Simulation summary

We ran PBEsol on Zr4MnPdP2 [Pm] and found that its E_form is -0.93 eV atom⁻¹.
When a 2D form of MoSeTe is calculated with WC, the average in-plane Young's modulus Y2D is 96.96 N/m.
When Sr2LuAsO6 [C2/m] (on the lattice of Sr2LuSbO6) is calculated with revTPSS, the calculated band gap is 2.78 eV.
When BiNbO4 [P2/c] is calculated with r2SCAN, the bulk elastic modulus is 132 GPa.
When ScZr8 [P6/mmm] is calculated with MACE-MPA-0 (machine-learned potential), the E_form is 0.01 eV atom⁻¹.
When Mg2SnSiAs4 [I-4] (+2% biaxial strain in the (100) plane) is calculated with HSE06, the strong-absorption onset (α = 10 μm⁻¹) is 2.525 eV, the spectral reflectance at 589 nm is 30.01 %, the refractive index n (λ = 589 nm) is 3.417, the 589 nm extinction coefficient is 0.140, the refractive index n (λ = 193 nm) is 1.776 and the 193 nm extinction coefficient is 2.353.
When MgCu2TiTe4 [I-42m] is calculated with PBEsol, the bulk elastic modulus is 53 GPa.
When ScAlO3 [R-3] is calculated with PBEsol, the lowest q = 0 optical phonon frequency ν_opt (minus sign if imaginary) is 206.0 cm-1, the relative permittivity εr (electronic contribution, averaged over directions) is 4.290, the orientationally averaged refractive index in the long-wavelength limit is 2.071 and the signed birefringence (nε − nω) is -0.149.
When NbV2Si [Ama2] is calculated with PBEsol, the E_form is -0.43 eV atom⁻¹.
We ran vdW-DF2 on Y4TiP5 [I4/m] and found that its density of states within about 0.2 eV of the Fermi energy is 0.326 states/eV per atom.
When Fe3Pt2 [P63/mmc] is calculated with r2SCAN, the density of states within about 0.2 eV of the Fermi energy is 0.891 states/eV per atom, the spin polarization near EF is -57.20 % and the largest single-site spin moment (m_max) is 3.307 Bohr magnetons.
We ran r2SCAN+SOC on SnI3F [Pnma] (at 4.5 GPa) and found that its mh* (harmonic average over directions) is 0.469 m₀.
When Mg2NiCu [Fm-3m] is calculated with HSE12s, the calculated band gap is 0.00 eV.
We ran SevenNet-0 (machine-learned potential) on Zr2PdMn3Al2 [P3m1] (-0.8% biaxial strain in the (10-10) plane) and found that its volume is 15.7 Å^3/atom.
We ran TM on Cs3RuO4 [I4/mmm] and found that its net magnetic moment μ is 0.12 μB per atom.
When a sheet of GaB3N2P2 (+2% uniaxial strain in its plane, at right angles to a shortest lattice vector, other dimensions held) is calculated with PET-OMat-S (machine-learned potential), the strain energy is 4.706 meV/atom and the uniaxial stress (tension positive) is 3.619 N/m.